Computed values

compound  symmetry  system  theory  remark  specific surface energy [J/m^2]
ordered Mg0.75Zn0.25O  P4/mmm, no. 123  (110) surface, film thickness 4.2 Å  DFT (PBE)  doubtful: it includes the strain energy of another functional's geometry  0.8
TiWGe2Si2  F222, no. 22  (110) surface, film thickness 4.1 Å  DFT (PBEsol)  -  2.0
Ga3As2Sb  P3m1, no. 156  (11-20) surface, film thickness 4.2 Å  AM05  doubtful: it includes the strain energy of another functional's geometry  0.4
orthorhombic Ag2SO4  -  (001) surface, film thickness 15.3 Å  MACE-MPA-0 (machine-learned potential)  -  0.3
Pb3S2Se  Immm, no. 71  (010) surface, film thickness 12.0 Å  PET-MAD-S 1.6 (machine-learned potential)  -  0.2
ordered CdS0.5Se0.5  R-3m, no. 166  (11-20) surface, film thickness 3.9 Å  DFT (PBE)  -  0.3
NiSbS  P213  (001) surface, 11.7 Å film  MACE-MPA-0 (machine-learned potential)  -  0.5
ThSiO4  I41/amd  (100) surface, 10.7 Å film  DFT (PBEsol)  -  0.8
AlInO3  R3c, no. 161  (11-20) surface, film thickness 5.2 Å  PET-MAD-S 1.6 (machine-learned potential)  -  1.4
InI  Cmcm, no. 63  (001) surface, film thickness 4.7 Å  DFT (LDA)  doubtful: it includes the strain energy of another functional's geometry  0.2
ordered Hf0.5Ti0.5O2  C2/m, no. 12  (001) surface, film thickness 6.5 Å  optB88-vdW  doubtful: it includes the strain energy of another functional's geometry  1.4
Na2Be2O3  P21/c, no. 14  (001) surface, film thickness 4.9 Å  r²SCAN+D3(BJ)  -  1.1
TiPtSi2  Pmn21  (100) surface, 4.0 Å film  PET-MAD-S 1.6 (machine-learned potential)  -  1.3
In3P2As  Imm2  (010) surface, 18.9 Å film  DFT (PBEsol)  -  0.7
CuInSSe  Cc, no. 9  (010) surface, film thickness 12.1 Å  DFT (PBE)  -  0.3
Pt2Al3  P-3m1  (0001) surface, 10.5 Å film  DFT (PBEsol)  doubtful: it includes the strain energy of another functional's geometry  1.6
LaNbO4  I41/a, no. 88  (001) surface, film thickness 5.9 Å  MACE-MPA-0 (machine-learned potential)  -  0.7
hexagonal La2O3  P-3m1  (11-20) surface, 3.9 Å film  MACE-MPA-0 (machine-learned potential)  -  0.9
tetragonal WSi2  I4/mmm, no. 139  (001) surface, film thickness 7.8 Å  MACE-MPA-0 (machine-learned potential)  -  2.3
Ti2Ag  I4/mmm, no. 139  (001) surface, film thickness 18.1 Å  PET-OMat-S (machine-learned potential)  -  2.5
VO2(R)  -  (100) surface, film thickness 9.1 Å  DFT (PBEsol)  -  0.7
MnCo  Pm-3m, no. 221  (110) surface, film thickness 7.9 Å  DFT (r2SCAN)  doubtful: it includes the strain energy of another functional's geometry  2.7
Cu2HfP2  P-3m1, no. 164  (0001) surface, film thickness 18.2 Å  RPBE  doubtful: it includes the strain energy of another functional's geometry  0.6
TiMoSi4  F222, no. 22  (110) surface, film thickness 8.2 Å  DFT (PBE)  -  2.3